Simulation summary

monoclinic CdMg₂Se₂Te (Cc, monoclinic); r²SCAN+rVV10; shear modulus 15 GPa; Young's modulus 41 GPa
orthorhombic CuMgO₂ (Cmme, orthorhombic); r²SCAN+rVV10; shear modulus 92 GPa; Young's modulus 233 GPa
orthorhombic ISeY (Pmmn, orthorhombic); r²SCAN+rVV10; shear modulus 15 GPa; Young's modulus 37 GPa
Hf5Ga3 (P63/mcm); DFT (r2SCAN); shear modulus 81 GPa; Young's modulus 201 GPa
hexagonal Cu₂LaRh₃ (P6/mmm, hexagonal); r²SCAN+rVV10; shear modulus 65 GPa; Young's modulus 171 GPa
Fe2As (P4/nmm); DFT (r2SCAN); shear modulus 34 GPa; Young's modulus 93 GPa
rhombohedral C₃In₂Ti₅ (R-3m, rhombohedral); DFT (r2SCAN); shear modulus 116 GPa; Young's modulus 276 GPa
cubic InS₄Sc₂ (Fd-3m, cubic); DFT (r2SCAN); shear modulus 21 GPa; Young's modulus 55 GPa
triclinic Na₂Ni₃O₅ (P-1, triclinic); r²SCAN+U; shear modulus 80 GPa; Young's modulus 199 GPa
cubic Al₂Ge₃Mg₃O₁₂ (Ia-3d, cubic); DFT (r2SCAN); shear modulus 69 GPa; Young's modulus 179 GPa
orthorhombic MgPd₂Sn₂ (Pmmn, orthorhombic); DFT (r2SCAN); shear modulus 36 GPa; Young's modulus 96 GPa
monoclinic CuPd₆Pt₃ (P2₁/m, monoclinic); DFT (r2SCAN); shear modulus 57 GPa; Young's modulus 156 GPa